Calculations on MoVS4 (molybdenum vanadium sulfide) (P-6m2, no. 187) (+1.5% biaxial strain in the (0001) plane) with DFT (r2SCAN) yield a density of electronic states g(E) within roughly 0.2 eV on either side of the Fermi level of 0.102 states/eV per atom, a spin polarization P close to the Fermi level of -22.80 % and a largest local spin magnetic moment μ_spin of 1.016 Bohr magnetons.